First-principles data

Task: estimate the PBEsol+DMFT result for CoAu2AgIn (P3m1).
Answer: computed bandgap energy 0.00 eV

Task: estimate the LDA result for ordered Si0.5Ge0.5O2 (Pnc2).
Answer: computed bandgap energy 3.48 eV

Q: What does AM05 give for RhNiCu (P4mm)?
A: The computed bandgap energy is 0.00 eV.

Q: What does MS2 give for Al7P4As3 (R3m)?
A: The computed bandgap energy is 1.73 eV.

Task: estimate the HSE03 result for Sn4SSeTe2 (R3m) (on the lattice of Pb4SSeTe2).
Answer: computed bandgap energy 0.47 eV

Q: What does HISS give for WTaAl6 (C2/m)?
A: The computed bandgap energy is 0.00 eV.

Q: What does WC give for Na2LiGaI4 (I4/mmm)?
A: The computed bandgap energy is 1.76 eV.

Task: estimate the HSE06 result for LaCoP (I41md).
Answer: computed bandgap energy 0.00 eV